formula & symmetry & method & remark & result \\
\hline
PtK$_4$O$_4$ & I4/m & DFT (r2SCAN) & - & electronic density of states N(E$_F$) with SO coupling 0.41 per eV per atom; atomization energy per atom with SOC 3.49 eV/atom \\
MgPt5Zn4 & P4/mmm & DFT (r2SCAN) & - & electronic density of states N(E$_F$) with SO coupling 0.21 per eV per atom; atomization energy per atom with SOC 3.99 eV/atom \\
ScMgPtIn & F-43m & DFT (r2SCAN) & - & electronic density of states N(E$_F$) with SO coupling 0.48 per eV per atom \\
Sn$_2$CoLa$_3$ & Pnma & DFT (r2SCAN) & - & electronic density of states N(E$_F$) with SO coupling 0.51 per eV per atom \\
Ti$_2$AsTe$_6$ & C2/m & r²SCAN+rVV10 & - & electronic density of states N(E$_F$) with SO coupling 0.33 per eV per atom \\
BiNd$_2$ & I4/mmm & r²SCAN+rVV10 & 4f levels left out & electronic density of states N(E$_F$) with SO coupling 0.80 per eV per atom \\
HfZrAuZn & Amm2 & DFT (r2SCAN) & - & electronic density of states N(E$_F$) with SO coupling 0.83 per eV per atom \\
FePtO4 & I41md & r²SCAN+U & - & electronic density of states N(E$_F$) with SO coupling 0.25 per eV per atom \\
FeTa$_2$ & P$\bar{3}$m1 & DFT (r2SCAN) & - & electronic density of states N(E$_F$) with SO coupling 0.85 per eV per atom; atomization energy per atom with SOC 6.47 eV/atom \\
Pt$_7$HfGe$_2$ & I4/mmm & DFT (r2SCAN) & - & electronic density of states N(E$_F$) with SO coupling 0.26 per eV per atom \\
Au$_2$S (gold(I) sulfide) & P4/nmm & r²SCAN+rVV10 & - & electronic density of states N(E$_F$) with SO coupling 0.006 per eV per atom \\
Mn$_2$Hf$_2$Si$_2$C & C2/m & DFT (r2SCAN) & - & electronic density of states N(E$_F$) with SO coupling 0.41 per eV per atom; atomization energy per atom with SOC 5.66 eV/atom \\
Ir$_2$Y$_2$La$_3$ & C2/m & DFT (r2SCAN) & - & electronic density of states N(E$_F$) with SO coupling 0.82 per eV per atom; atomization energy per atom with SOC 5.21 eV/atom \\
PtMnLi$_2$O$_6$ & C2 & DFT (r2SCAN) & - & electronic density of states N(E$_F$) with SO coupling 0.38 per eV per atom; atomization energy per atom with SOC 4.25 eV/atom \\
NbTaLaGe$_2$ & I$\bar{4}$m2 & DFT (r2SCAN) & - & electronic density of states N(E$_F$) with SO coupling 0.33 per eV per atom \\
AuCuBaGe$_2$ & I$\bar{4}$m2 & DFT (r2SCAN) & - & electronic density of states N(E$_F$) with SO coupling 0.35 per eV per atom \\